Compound; Symmetry; Case; Method; Remark; Result
zinc-blende GaP; F4̄3m; Sn_P defect, most favourable atomic arrangement for each defect charge; HSE06; not checked against measurements; principal value of the isotropic elastic dipole tensor, P, for q = -1 and E_F = E_VBM (positive = expansive) 8.5 eV
bcc Fe; Im-3m; Hf on Fe's site; PBEsol; the same calculation in RPBE missed its lab check; principal value of the isotropic elastic dipole tensor, P (positive = expansive) 12.8 eV